First-principles data

Formula  Space group  Case  Method  Remark  Result
Ni  #225  point defect H_i, ferromagnetic state, in equilibrium with H2 at 1 bar, provided no compound precipitates  RPBE  -  common logarithm of the equilibrium H-to-host atom ratio in solid solution at 100 °C -6.1; common logarithm of the equilibrium H-to-host atom ratio in solid solution at 400 °C -4.8; common logarithm of the equilibrium H-to-host atom ratio in solid solution at 800 °C -4.2
Al2Pt  #225  point defect H_i, H2 partial pressure of 1 bar, provided no compound precipitates  r2SCAN meta-GGA  not checked against measurements  common logarithm of the equilibrium H-to-host atom ratio in solid solution at 100 °C -11.7; common logarithm of the equilibrium H-to-host atom ratio in solid solution at 400 °C -7.6; common logarithm of the equilibrium H-to-host atom ratio in solid solution at 800 °C -5.7
Zr  #194  H at a vacancy trap site, equilibrated vacancies, P_H2 = 1 bar, provided no compound phase forms  PBEsol on rescaled r²SCAN geometries  not checked against measurements  common logarithm of the equilibrium H-to-host atom ratio in solid solution at 100 °C -21.7; common logarithm of the equilibrium H-to-host atom ratio in solid solution at 400 °C -13.2; common logarithm of the equilibrium H-to-host atom ratio in solid solution at 800 °C -9.3
Re  P63/mmc  interstitial H, under 1 bar of H2, if no compound forms  RPBE on rescaled r²SCAN geometries  -  common logarithm of the equilibrium H-to-host atom ratio in solid solution at 100 °C -7.2; common logarithm of the equilibrium H-to-host atom ratio in solid solution at 400 °C -5.5; common logarithm of the equilibrium H-to-host atom ratio in solid solution at 800 °C -4.7
Ni2Al3  P-3m1  interstitial H, under 1 bar of H2, if no compound forms  r²SCAN+rVV10 on rescaled r²SCAN geometries  not checked against measurements  common logarithm of the equilibrium H-to-host atom ratio in solid solution at 100 °C -8.0; common logarithm of the equilibrium H-to-host atom ratio in solid solution at 400 °C -5.9; common logarithm of the equilibrium H-to-host atom ratio in solid solution at 800 °C -4.9
Ir  #225  H at a vacancy trap site, equilibrated vacancies, P_H2 = 1 bar, provided no compound phase forms  r2SCAN meta-GGA  not checked against measurements  common logarithm of the equilibrium H-to-host atom ratio in solid solution at 100 °C -25.5; common logarithm of the equilibrium H-to-host atom ratio in solid solution at 400 °C -15.3; common logarithm of the equilibrium H-to-host atom ratio in solid solution at 800 °C -10.5
AlTi  #123  point defect H_i, H2 partial pressure of 1 bar, provided no compound precipitates  PBEsol on rescaled r²SCAN geometries  not checked against measurements; run without spin, though r2SCAN would give the crystal moments; beyond the dilute limit, so only a formal value  common logarithm of the equilibrium H-to-host atom ratio in solid solution at 100 °C 0.0; common logarithm of the equilibrium H-to-host atom ratio in solid solution at 400 °C -1.6
VSi2  #180  point defect H_i, H2 partial pressure of 1 bar, provided no compound precipitates  RPBE on rescaled r²SCAN geometries  not checked against measurements  common logarithm of the equilibrium H-to-host atom ratio in solid solution at 100 °C -17.9; common logarithm of the equilibrium H-to-host atom ratio in solid solution at 400 °C -11.6; common logarithm of the equilibrium H-to-host atom ratio in solid solution at 800 °C -8.6